R-3m SrCN2(11-20) on Ibam Ba2ZnAs2(110), fit 2 by r²SCAN+rVV10 → ideal work of separation 0.854 J/m^2, shortest distance across the interface 2.72 Å, interfacial dipole -0.106 eV
Bi2Se3O10 (110) contacted by YSb (100) by r²SCAN+rVV10 with HSE06 band edges (remark: this method failed a lab check: a barrier's change between two metals on one substrate) → n-type Schottky barrier 0.294 eV, p-type Schottky barrier 4.40 eV
K2Te (111)/Bi2Te3 (0001) stack by r²SCAN+rVV10 with HSE06 band edges → barrier height for holes going from K2Te to Bi2Te3 0.552 eV, barrier height for electrons going from Bi2Te3 to K2Te 3.07 eV
Sr3V2O8 (0001) on AlGaAs2 (100) [zincblende (110)] by r²SCAN+rVV10 → ideal work of separation 0.741 J/m^2, shortest distance across the interface 1.80 Å, interfacial dipole -2.89 eV
cubic HfO2 (110) contacted by Nb3Sn (110), fit 2 by r²SCAN+rVV10 with HSE06 band edges (remark: this method failed a lab check: a barrier's change between two metals on one substrate) → n-type Schottky barrier 1.13 eV, p-type Schottky barrier 4.30 eV
P21/c Ba3P14(010) on P42/mnm SnO2(100), fit 2 by r²SCAN+rVV10 → ideal work of separation 0.740 J/m^2, shortest distance across the interface 2.61 Å, interfacial dipole -0.972 eV
GaSb/In0.625Al0.1875Ga0.1875As0.875Sb0.125 on GaSb(001) by HSE06+SOC → barrier height for electrons going from GaSb to In0.625Al0.1875Ga0.1875As0.875Sb0.125 -0.641 eV, barrier height for holes going from GaSb to In0.625Al0.1875Ga0.1875As0.875Sb0.125 0.474 eV, calculated bandgap of GaSb 0.589 eV, calculated bandgap of In0.625Al0.1875Ga0.1875As0.875Sb0.125 0.422 eV
Mg3Ba on amorphous Al2O3 by r2SCAN (remark: a learned potential made the glass) → work function of the separated electrode 2.27 eV
F-43m AlAs(110) on Fm-3m LuN(100) by r²SCAN+rVV10 with HSE06 band edges → barrier height for holes going from AlAs to LuN 0.364 eV, barrier height for electrons going from LuN to AlAs 1.28 eV
LaVO4 (010)/Si (111) stack by r²SCAN+rVV10 with HSE06 band edges → barrier height for holes going from LaVO4 to Si -3.67 eV, barrier height for electrons going from Si to LaVO4 0.330 eV
GaAs1−xSbx (x = 0.3125)/AlAs1−xSbx (x = 0.625) heterojunction on a (001) AlAs0.75Sb0.25 substrate by HSE06+SOC → barrier height for electrons going from GaAs0.6875Sb0.3125 to AlAs0.375Sb0.625 0.311 eV, barrier height for holes going from GaAs0.6875Sb0.3125 to AlAs0.375Sb0.625 0.118 eV, calculated bandgap of GaAs0.6875Sb0.3125 0.821 eV, calculated bandgap of AlAs0.375Sb0.625 1.25 eV
cubic CdSe (100)/ZnGa2O4 (100) stack, fit 2 by r²SCAN+rVV10 with HSE06 band edges → barrier height for holes going from CdSe to ZnGa2O4 2.72 eV, barrier height for electrons going from ZnGa2O4 to CdSe -0.309 eV
GaGeTe (0001) contacted by Ti2AlN (0001) by r²SCAN+rVV10 with HSE06 band edges (remark: this method failed a lab check: a barrier's change between two metals on one substrate) → n-type Schottky barrier 0.439 eV, p-type Schottky barrier 0.365 eV
Mg2NF (001) on InSb (100) by r²SCAN+rVV10 → ideal work of separation 0.627 J/m^2, shortest distance across the interface 2.29 Å, interfacial dipole -1.40 eV
KNiF3 (100)/SrTiO3 (100) stack by r²SCAN+rVV10 with HSE06 band edges → barrier height for holes going from KNiF3 to SrTiO3 -2.00 eV, barrier height for electrons going from SrTiO3 to KNiF3 0.904 eV
NbC (100) on HoAuSn (110) by r²SCAN+rVV10 → shortest distance across the interface 2.45 Å, interfacial dipole -0.173 eV
SrCl2 (111) on InP (111)B by r²SCAN+rVV10 → ideal work of separation 0.211 J/m^2, shortest distance across the interface 2.68 Å, interfacial dipole -1.11 eV
In (101) on Ti3O (0001) by r²SCAN+rVV10 → ideal work of separation 2.67 J/m^2, shortest distance across the interface 2.89 Å, work function difference (In minus Ti3O) -0.693 eV
PrPt2 (110) on InGaP2 (112) [zincblende (110)] by r²SCAN+rVV10 (remark: this method failed a lab check: work of separation) → ideal work of separation 2.17 J/m^2
ZrSi2/InAs (001) metal-semiconductor junction by r2SCAN → specific interface energy γ_i 0.0704 J/m^2
CoSn (10-10) on ZnGeN2 (120) by r²SCAN+rVV10 (remark: this method failed a lab check: work of separation) → ideal work of separation 2.10 J/m^2
Nd2O3 (0001) contacted by ZrC (100) by r²SCAN+rVV10 with HSE06 band edges (remark: this method failed a lab check: a barrier's change between two metals on one substrate; 4f levels left out) → n-type Schottky barrier 2.36 eV, p-type Schottky barrier 2.92 eV
Fm-3m Pd(100) on I41/a BaWO4(001) by r²SCAN+rVV10 → shortest distance across the interface 2.18 Å, interfacial dipole 1.01 eV
AgAlO2 (10-10) contacted by ScSb (100) by r²SCAN+rVV10 with HSE06 band edges (remark: this method failed a lab check: a barrier's change between two metals on one substrate) → n-type Schottky barrier 0.249 eV, p-type Schottky barrier 2.63 eV